## rutile TiO2, (101) film at -3% biaxial strain, space group P21/c
PBEsol results
remark: not checked against measurements
computed Eg: 1.83 eV

## Te-doped tetragonal HfO₂ (P42/nmc) with 12.5% of the cation sites substituted, zero stress, one Hf₂₈Te₄O₆₄ special quasirandom structure (SQS)
HSE06 on r2SCAN+rVV10 geometries results
remark: not checked against measurements; the tetragonal cell is distorted, and is tetragonal only on average
computed Eg (counting any defect levels): 4.90 eV

## charge-compensated Mn-doped tetragonal Hf₀.₅Zr₀.₅O₂ (P42/nmc) with Mn on 9.38% of cation sites and vacancies on 4.69% of O sites, zero stress, one Zr₁₅Hf₁₄Mn₃O₆₁ special quasirandom structure (SQS)
HSE06 on r2SCAN+rVV10 geometries results
remark: not checked against measurements; the tetragonal cell is distorted, and is tetragonal only on average; an electronic state is unsure
computed Eg (counting any defect levels): 3.74 eV

## planar-constrained hexagonal h-AlN with 25% of the cations replaced by Zn and 12.5% by V, zero stress, one Al₃₀Zn₁₂V₆N₄₈ special quasirandom structure (SQS)
r2SCAN results
remark: the same calculation in HSE06 missed its lab check
computed Eg (counting any defect levels): 0.24 eV